Calculated properties

- amorphous SiO2 with 4.1 OH per nm², (1,3-cyclohexadiene)(methylcyclopentadienyl)iridium adsorbed, 1.45 nm² cell: HSE06-D3(BJ)//r²SCAN+rVV10 (remark: not checked against measurements; one patch of a glass that a learned potential made; the slab has a lower form) molecular adsorption energy (negative if bound) -1.19 eV
- amorphous HfO2 film surface with an areal OH density of 6.7/nm², reaction O-H* + Ru(acac)3 → O-Ru(acac)2* + Hacac (Ru(acac)3 = tris(acetylacetonato)ruthenium), supercell area 2.39 nm², p_gas = 10 Pa: transition-state theory on r²SCAN+rVV10 (remark: this method missed its lab check on sticking probabilities; one patch of a glass that a learned potential made) Arrhenius activation energy of the reaction from the adsorbed state (250 °C) 1.30 eV, log10 of the prefactor of the reaction from the adsorbed state in s⁻¹ (250 °C) 12.8, log10 of the rate constant of the reaction from the adsorbed state in s⁻¹ (250 °C) 0.3, log10 of the reverse rate constant in s⁻¹ (250 °C) 7.2, log10 of the reaction probability per collision (250 °C) -6.6
- pristine W(110), triethylaluminium adsorbed on a full inhibitor layer of butanethiol (bound by BuSH → C4H9S* + ½ H2; 6.1 per nm²), supercell area 1.48 nm², p_gas = 10 Pa: transition-state theory on rev-vdW-DF2//r²SCAN+rVV10 (remark: not checked against measurements; with estimated vibrations) log10 of the equilibrium fractional coverage by the intact molecule, ignoring reactions (250 °C) -9.8
- amorphous Al2O3 with 7.2 OH per nm², reaction MoCl5 → MoCl4* + Cl* at a full inhibitor layer of FC6H4NH2 (bound by FC6H4NH2 + OH* → C6H5NF* + H2O; 3.6 per nm²), less one molecule per cell,, 1.11 nm² cell: r²SCAN+rVV10 (remark: not checked against measurements; in the adsorbed product the ligand only bridges to the surface; one patch of a glass that a learned potential made; the slab has a lower form) reaction energy (from the separated reactants to the adsorbed products) -1.74 eV
- bare TiN(100), reaction Mo(CO)6 → Mo(CO)5* + CO* at a full inhibitor layer of benzotriazole (bound by benzotriazole → C6H4N3* + ½ H2; 5.0 per nm²), less one molecule per cell,, 1.78 nm² cell, gas at 10 Pa: transition-state theory on r²SCAN+rVV10 (remark: not checked against measurements; a higher saddle may lie on the way; a structure isn't fully relaxed; with estimated vibrations) log10 of the net rate per site in s⁻¹, ignoring competing reactions (150 °C) -38.9, log10 of the net rate per site in s⁻¹, ignoring competing reactions (250 °C) -31.8, log10 of the net rate per site in s⁻¹, ignoring competing reactions (350 °C) -27.2
- pristine Cu(111), reaction [C6H5N]H* + SiH2(NEt2)2 → [C6H5N]SiH2(NEt2)* + HNEt2 (SiH2(NEt2)2 = bis(diethylamino)silane) at a full inhibitor layer of aniline (bound by aniline → C6H6N* + ½ H2; 5.4 per nm²), less one molecule per cell,, 1.48 nm² of surface per supercell: optB88-vdW//r²SCAN+rVV10 (remark: not checked against measurements) reaction energy (from the separated reactants to the adsorbed products) 1.57 eV, reaction energy (from the separated reactants to the separated products) 1.35 eV
- bare Ru(10-10), reaction [C5H14NSi]* + Hf(NMe2)4 → NMe2* + [C5H14NSi]Hf(NMe2)3* (Hf(NMe2)4 = tetrakis(dimethylamido)hafnium) at a full inhibitor layer of (dimethylamino)trimethylsilane (bound by SiMe3(NMe2) → SiC5H14N* + ½ H2; 2.2 per nm²), 0.92 nm² cell: optB88-vdW//r²SCAN+rVV10 (remark: not checked against measurements; a structure isn't fully relaxed; from a constrained structure, not a true saddle; its electronic state is in doubt; r2SCAN+rVV10's magnetism here may be an artefact) transition-state energy (relative to the separated reactants) 2.07 eV
- Mo(110), with half a layer of O in threefold hollows (2×1), HfCl4 adsorbed on a full inhibitor layer of butanethiol (bound by BuSH → C4H9S* + ½ H2; 5.0 per nm²), less one molecule per cell,, 1.82 nm² cell: r²SCAN+rVV10 (remark: not checked against measurements; the reference layer relaxed to a lower form) molecular adsorption energy (negative if bound) -0.44 eV
- amorphous MoO3 with 4.1 OH per nm² (a model of molybdenum's native oxide), carrying the product of Mo(cht)(CO)3 → Mo(cht)(CO)2* + CO, H2 adsorbed, 1.46 nm² cell: transition-state theory on optB88-vdW//r²SCAN+rVV10 (remark: not checked against measurements; one patch of a glass that a learned potential made; the precursor's own reaction is doubtful; the reference surface relaxed to a lower form) Arrhenius activation energy of molecular desorption (250 °C) 0.21 eV, log10 of the rate constant of molecular desorption in s⁻¹ (150 °C) 10.3, log10 of the rate constant of molecular desorption in s⁻¹ (250 °C) 10.8, log10 of the rate constant of molecular desorption in s⁻¹ (350 °C) 11.1, log10 of the rate constant of molecular desorption in s⁻¹ (450 °C) 11.3